r2SCAN meta-GGA predicts that Na3AlRu2Si2O12 (I41/acd) has a net magnetic moment μ of 0.00 Bohr magnetons per atom.
r2SCAN meta-GGA predicts that Na15CaIn4O9F11 (#6) has a ΔH_f of -2.52 eV atom⁻¹.
r2SCAN+rVV10 gives NaPd2Pb (#225) a volume of 17.9 Å³ per atom.
r2SCAN meta-GGA predicts that Ti2CrAl5 (#123) has a bulk modulus B of 111 GPa.
r2SCAN meta-GGA gives the (203) surface of Mo3Cr (P4/nmm) an E_vac − E_F of 3.84 eV.
As measured, RbF (NaCl structure, Fm-3m) has a band gap of 10.3 eV. HSE06 hybrid DFT gives RbF (Pm-3m) a calculated lowest direct bandgap of 8.40 eV.
HSE06 hybrid DFT predicts that ZnBe3MoN4 (#160) has a calculated energy band gap of 1.78 eV.
G₀W₀@HSE06 with spin-orbit coupling gives thallium bismuth selenide (TlBiSe2) (#166) an E_inv (G0W0, negative for inverted bands) of 0.07 eV and a G0W0 class margin of 0.07 eV.
r2SCAN meta-GGA gives a (10-1)-oriented RbLi(NO3)2 surface (#4) an ionization potential of 7.02 eV.
r2SCAN meta-GGA gives CaPtW3O12 (#148) a crystal density of 5.11 g/cm3, a ΔE vs. competing phases of 100 meV/atom and a cohesive energy per atom of 5.98 eV atom⁻¹.
r2SCAN+rVV10 predicts that TlAu3Se2 (P-3m1) has a ΔH_f of -0.12 eV atom⁻¹.
r2SCAN+rVV10 gives ScWAs3 (#2) a net magnetic moment μ of 0.00 Bohr magnetons per atom.
HSE06 hybrid DFT gives LiNbO3-type FeScO3 (R3c) a net magnetic moment μ of 0.00 Bohr magnetons per atom.
r2SCAN meta-GGA gives Mn4AlSnGe (#129) a volume of 15.8 Å³ per atom.
r2SCAN meta-GGA gives Y2CuO4 (#139) a largest local moment of 0.48 μ_B, a net magnetization of 0.00 T and a magnetic energy difference ΔE = E_other − E_FM (lowest-energy other order) of -48.5 meV per magnetic atom.
r2SCAN+rVV10 predicts that AlHfVO6 (#33) has a crystal density of 6.70 g/cm3, a ΔE vs. competing phases of 6 meV/atom and a cohesive energy per atom of 6.82 eV atom⁻¹.